DFT results

## NbIr5Ga4 in P4/mmm, No. 123, (110) surface, slab thickness = 8.3 Å
PBEsol results
remark: doubtful
density of states within about 0.2 eV of the Fermi level: 0.600 states/eV per atom

## Ta2Mo3 in R-3m, No. 166, (0001) surface, slab thickness = 18.5 Å
HSE12s results
density of states within about 0.2 eV of the Fermi level: 0.542 states/eV per atom

## MgLa2Ir3Ge4 in P-4m2, Cd substituting for Mg, 1 in 4
r2SCAN results
density of states within about 0.4 eV of the Fermi level: 0.553 states/eV per atom

## In2AlPSb2 in I-4m2, (100) surface, 8.8 Å film
r2SCAN results
ionization potential: 4.92 eV

## sulphotsumoite (Bi3Te2S), point defect Ti_Bi (next to 3 Bi), sublattice concentration 1/18
HSEsol results
remark: doubtful
net spin moment of the cell: 1 μB

## Pb3Sn2SeTe4 in Imm2, No. 44, (100) surface, slab thickness = 8.9 Å
PBEsol results
calculated smallest direct gap: 0.478 eV

## V5Mn6Ge in Cmmm, (010) surface, 12.0 Å film
r²SCAN+rVV10 results
remark: doubtful: it includes the strain energy of another functional's geometry
surface energy: 2.60 J/m2

## Ca3La2 in R-3m, No. 166
OFR2 results
density of states within about 0.4 eV of the Fermi level: 1.365 states/eV per atom

## CdZn3O4 in I-42m
SevenNet-l3i5 (machine-learned potential) results
elastic constant C44: 51.16 GPa
Poisson's ratio (Hill average): 0.383
longitudinal speed of sound in a polycrystal: 5.356 km/s
transverse speed of sound in a polycrystal: 2.332 km/s
elastic Debye temperature: 329.9 K

## Ti2C (dititanium carbide) in Fd-3m, No. 227, point defect La_Ti, sublattice concentration 1/32
optB88-vdW results
density of states within about 0.4 eV of the Fermi level: 0.604 states/eV per atom

## NbMo2 in P-3m1, No. 164, (10-10) surface, slab thickness = 15.5 Å
r2SCAN results
work function: 3.88 eV

## Pt2CuAl in P4/mmm, Ni substituting for Al, 1 in 8
BEEF-vdW results
substitution energy: 2.24 eV

## Ti3Au5 in P4/mmm, No. 123, (110) surface, slab thickness = 12.0 Å
GAM results
calculated band gap: 0.00 eV

## Ga2PAs in P21/m, No. 11
HSEsol results
electron effective mass: 0.22 m_e

## TaPt8 in I4/mmm, No. 139, (001) surface, slab thickness = 7.8 Å
EAM (force field) results
surface energy: 2.08 J/m2

## MoAl12 in Im-3, No. 204, point defect Nb_Mo, sublattice concentration 1/4
r2SCAN results
remark: doubtful
density of states within about 0.4 eV of the Fermi level: 0.342 states/eV per atom